Within r2SCAN, the Al–vacancy complex (AlGa–VN) in wurtzite gallium nitride (P6_3mc) (net spin 0 μB at charge +3 and 1 μB at charge +2) (remark: one charge is never the lowest (negative U); the pair isn't bound at some charges) is found to have a mass-weighted displacement ΔQ between the charge states (+3/+2) of 3.92 amu^½ Å and a largest displacement of an atom between the charge states (+3/+2) of 0.33 Å.
Within HSE06, an O vacancy near the interface of HfO2/SiO2 on Si(001) (0.9 Å into the amorphous HfO2 from interface 3, the second interface of SiO2 with HfO2, at a site bonded to 2 Hf + 1 Si) (remark: one site in one model; includes a wider rearrangement of the stack; its rebonding leaves an atom further out short of a bond; not converged with the cell's size; a lower structure may be missing; this method missed its lab check; includes rebonding) is found to have a mass-weighted displacement ΔQ between the charge states (+2/0) of 23.5 amu^½ Å.
A N dopant on an O site (NO) in zircon-type hafnium silicate (net spin 1 μB at charge +2 and 0 μB at charge +1, in a metastable form at charge +2) was studied in HISS (remark: one charge is never the lowest (negative U); the same atoms are lower as another defect; the spin is unsure), where its mass-weighted displacement ΔQ between the charge states (+2/+1) equals 2.65 amu^½ Å and its largest displacement of an atom between the charge states (+2/+1) equals 0.22 Å.
The P–Sn complex (PSi–SnSi) in alpha-quartz silica (P3_221) (net spin 1 μB at charge 0 and 0 μB at charge -1, in a metastable form at charge -1) was studied in HSE06, where its mass-weighted displacement ΔQ between the charge states (0/-1) equals 4.71 amu^½ Å and its largest displacement of an atom between the charge states (0/-1) equals 0.55 Å.
An oxygen–zirconium divacancy (VO–VZr) in HZO (Pc) (on the O site with 1 Hf + 2 Zr neighbours at a mean 2.11 Å, net spin 1 μB at charge -1 and 0 μB at charge -2) was studied in r2SCAN (remark: one charge is never the lowest (negative U)), where its mass-weighted displacement ΔQ between the charge states (-1/-2) equals 3.19 amu^½ Å and its largest displacement of an atom between the charge states (-1/-2) equals 0.31 Å.
Within HSE06, interstitial H near the interface of nitrided SiO2 on Si0.75Ge0.25(110) strained to Si (5.1 Å into the amorphous SiO2 from interface 2, bonded to 1 O at charge +1, bonded to 1 Si at charge -1) (remark: one site in one model; one charge is only metastable; its depth differs with its charge; this method missed its lab check; includes rebonding) is found to have a mass-weighted displacement ΔQ between the charge states (0/-1) of 6.7 amu^½ Å.
Within HSE06, an O vacancy near the interface of nitrided SiO2 on 4H-SiC(11-20) (3.4 Å into the amorphous SiO2 from interface 1, at a site bonded to 2 Si) (remark: one site in one model; one charge is only metastable; this method missed its lab check; includes rebonding) is found to have a mass-weighted displacement ΔQ between the charge states (+2/0) of 16.3 amu^½ Å.
Within r2SCAN, P on Si's site next to a vacancy of C in 4H-SiC (P63mc) (on the hexagonal site of Si and the quasi-cubic site of C, net spin 0 μB at charge +3 and 1 μB at charge +2, in a metastable form at charge +2) (remark: the pair isn't bound at some charges) is found to have a mass-weighted displacement ΔQ between the charge states (+3/+2) of 1.62 amu^½ Å and a largest displacement of an atom between the charge states (+3/+2) of 0.19 Å.
Within HISS, C on Al's site next to a vacancy of O in α-Al2O3 (R-3c) (net spin 0 μB at charge +3 and 1 μB at charge +2, in a metastable form at charge +2) (remark: it has rearranged away from the named sites; one charge is never the lowest (negative U); an unsure charge correction) is found to have a mass-weighted displacement ΔQ between the charge states (+3/+2) of 1.90 amu^½ Å and a largest displacement of an atom between the charge states (+3/+2) of 0.23 Å.
Within r2SCAN, interstitial O in monoclinic ZrO2 (P21/c) (net spin 1 μB at charge +1 and 0 μB at charge 0) (remark: one charge is never the lowest (negative U)) is found to have a mass-weighted displacement ΔQ between the charge states (+1/0) of 5.64 amu^½ Å and a largest displacement of an atom between the charge states (+1/0) of 0.85 Å.
Within r2SCAN, the C–vacancy complex (CSi–VN) in beta-silicon nitride (on the N site with 3 Si neighbours at a mean 1.74 Å, net spin 1 μB at charge 0 and 0 μB at charge -1, in a metastable form at charge 0) is found to have a mass-weighted displacement ΔQ between the charge states (0/-1) of 1.23 amu^½ Å and a largest displacement of an atom between the charge states (0/-1) of 0.25 Å.
Within HISS, Nb on C's site in C (Fd-3m) (net spin 0 μB at charge +1 and 1 μB at charge 0) is found to have a mass-weighted displacement ΔQ between the charge states (+1/0) of 5.12 amu^½ Å and a largest displacement of an atom between the charge states (+1/0) of 0.50 Å.
Within DD-r2SCAN, an Au dopant on a Ga site (AuGa) in zinc-blende gallium arsenide (F-43m) (net spin 2 μB at charge 0 and 1 μB at charge -1) (remark: the spin is unsure) is found to have a mass-weighted displacement ΔQ between the charge states (0/-1) of 2.49 amu^½ Å and a largest displacement of an atom between the charge states (0/-1) of 0.09 Å.
The B–vacancy complex (BAl–VN) in wurtzite aluminum nitride (net spin 1 μB at charge +2 and 0 μB at charge +1) was studied in r2SCAN, where its mass-weighted displacement ΔQ between the charge states (+2/+1) equals 2.27 amu^½ Å and its largest displacement of an atom between the charge states (+2/+1) equals 0.32 Å.
Within r2SCAN, the Ge–Te complex (GeSi–TeSi) in diamond cubic silicon (Fd-3m) (net spin 1 μB at charge +1 and 0 μB at charge 0) (remark: depends on the cell's size) is found to have a mass-weighted displacement ΔQ between the charge states (+1/0) of 0.36 amu^½ Å and a largest displacement of an atom between the charge states (+1/0) of 0.03 Å.